Computed values

With HISS+SOC, we obtain for the (11-20) surface of Au<sub>2</sub>SnSb in R3m, no. 160 (slab thickness = 10.3 Å) a work function Φ of 4.59 eV.

Calculations on tungsten replacing scandium in scandium monosulfide in P6<sub>3</sub>/mmc, no. 194 (1 in every 16 substituted) with DFT (r2SCAN) yield a density of states within about 0.4 eV of the Fermi energy of 0.469 states/eV per atom.

With r2SCAN+rVV10, we obtain for RuNi<sub>3</sub>Al<sub>4</sub> in P4/mmm, no. 123 a heat of formation of -0.69 eV/atom.

Calculations on lead replacing antimony (site 3 of 3) in Pt<sub>2</sub>SnSb<sub>3</sub> in Pm, no. 6 (16.7% Pb-doped) with DFT (r2SCAN) yield a density of states within about 0.4 eV of the Fermi energy of 0.296 states/eV per atom.

With DFT-PBEsol, we obtain for a neutral vacant sulfur site in Sr<sub>3</sub>SSe<sub>2</sub> in Immm, no. 71 (30-atom supercell) (remark: doubtful) a total magnetization of the cell of 0.384 Bohr magnetons and a maximum site-projected spin moment of 0.007 Bohr magnetons.

Calculations on CaFeIrP<sub>2</sub> in I-4m2, no. 119 with hybrid DFT (HSE06) yield a density of states within about 0.4 eV of the Fermi energy of 0.222 states/eV per atom.

Calculations on the (100) surface of ScInZnSe<sub>3</sub> in P2<sub>1</sub>/m, no. 11 (slab thickness = 14.6 Å) with DFT-PBEsol yield an E<sub>surf</sub> of 0.33 J/m².

With DFT (r2SCAN), we obtain for Cl substituting for O in a sheet of TeO3 (1 in 24) an a of 5.266 angstrom, a thickness between the outermost atoms of 2.934 angstrom, a mean dopant-site bond length (CN = 2) of 2.588 angstrom and a per-atom area change ΔA/A<sub>0</sub> of 3.160 %.